Computed values

## full-Heusler Ni2SnZr, (110) slab, 8.8-Å-thick slab
DFT (LDA) results
electronic DOS in a window of about ±0.2 eV centered on the Fermi energy: 0.754 states/eV per atom